Calculated properties

[r2SCAN+D3(BJ)] Se₆Sn₂V (space group C2/m), two-dimensional (2D) nanosheet, 2 layers: nearest-neighbor distance averaged over all atoms = 2.594 Å, geometric thickness (center to center of the outermost atoms) = 9.478 Å, average layer spacing d_avg = 6.082 Å
[r²SCAN] HfTiN2 (space group Pmmn), (010) surface, 8.7 Å film: nearest-neighbor distance averaged over all atoms = 2.116 Å, film thickness t from the outermost nuclear positions = 6.673 Å, min. internuclear distance = 2.038 Å
[r²SCAN] Ga₂LaNi₂Sc (space group P3̄m1), (101̄0) surface plane, 11.0 Å film: nearest-neighbor distance averaged over all atoms = 2.568 Å, film thickness t from the outermost nuclear positions = 9.868 Å, min. internuclear distance = 2.324 Å
[r²SCAN] GeTi₅ (space group Cmmm), (010) surface plane, 12.7 Å film: nearest-neighbor distance averaged over all atoms = 2.753 Å, film thickness t from the outermost nuclear positions = 10.43 Å, min. internuclear distance = 2.753 Å
[GGA-PBEsol] FeNiTi₄, (110) slab, about 8 Å thick, with Cu for the outermost Fe: nearest-neighbor distance averaged over all atoms = 2.459 Å, geometric thickness (center to center of the outermost atoms) = 6.392 Å, distance from a substituent to the closest unsubstituted atom of the slab = 2.539 Å
[r²SCAN] AlAs₅In₄ (space group I4̄), (100) surface plane, 9.5 Å film: nearest-neighbor distance averaged over all atoms = 2.610 Å, film thickness t from the outermost nuclear positions = 8.373 Å, min. internuclear distance = 2.480 Å
[r²SCAN] Ba₃CrN₃ (space group P6₃/m), (0001) surface plane, 13.5 Å film: nearest-neighbor distance averaged over all atoms = 2.159 Å, film thickness t from the outermost nuclear positions = 10.90 Å, min. internuclear distance = 1.710 Å
[HSE] N₄SiSnZn₂ (space group Pmn2₁), (010) surface plane, 11.2 Å film: nearest-neighbor distance averaged over all atoms = 1.842 Å, film thickness t from the outermost nuclear positions = 9.234 Å, min. internuclear distance = 1.730 Å